| Formula | Symmetry | Theory | Remark | Hole conductivity effective mass (directional harmonic mean) [m₀] |
|---|---|---|---|---|
| TiSnSi8C10 | Pm, no. 6 | mBJ | doubtful | 1.423 |